## AlPtMg₂ (space group P6₃/mmc)
hybrid DFT (HSE06) results
lowest optical phonon frequency at Γ (imaginary shown as negative): 74.75 cm^-1

## Hf₂ZrS (space group Cmcm)
PET-OMat-S (machine-learned potential) results
lowest optical phonon frequency at Γ (imaginary shown as negative): 62.92 cm^-1

## GaCoNb (space group P-62m)
SevenNet-0 (machine-learned potential) results
remark: doubtful: it relaxed to a cell whose proportions differ from the given one's by over 8%
lowest optical phonon frequency at Γ (imaginary shown as negative): 94.01 cm^-1

## AuPd₅P (space group P4/mmm)
PET-MAD-S 1.6 (machine-learned potential) results
lowest optical phonon frequency at Γ (imaginary shown as negative): 67.98 cm^-1

## CdInSbS (space group R3m)
BEEF-vdW results
lowest optical phonon frequency at Γ (imaginary shown as negative): 35.40 cm^-1

## Cd2GeSe4 (space group I-42m)
DFT (PBEsol) results
lowest optical phonon frequency at Γ (imaginary shown as negative): 52.15 cm^-1

## IrCo₃Li₄Te₈ (space group R-3m)
DFT (PBEsol) results
lowest optical phonon frequency at Γ (imaginary shown as negative): -95.95 cm^-1

## SnInAg (space group F-43m)
PET-OMat-S (machine-learned potential) results
lowest optical phonon frequency at Γ (imaginary shown as negative): 95.32 cm^-1

## HgAgCa₂As₂ (space group P-6m2)
MACE-MPA-0 (machine-learned potential) results
lowest optical phonon frequency at Γ (imaginary shown as negative): -45.19 cm^-1

## AlFeRu₂ (space group Fm-3m)
DFT-LDA results
remark: not the ground state
lowest optical phonon frequency at Γ (imaginary shown as negative): 212.0 cm^-1

## InAuNi₂ (space group F-43m)
MACE-MPA-0 (machine-learned potential) results
lowest optical phonon frequency at Γ (imaginary shown as negative): 97.86 cm^-1

## ZnRu₄Cr₃ (space group R-3m)
PET-OMat-S (machine-learned potential) results
lowest optical phonon frequency at Γ (imaginary shown as negative): 96.66 cm^-1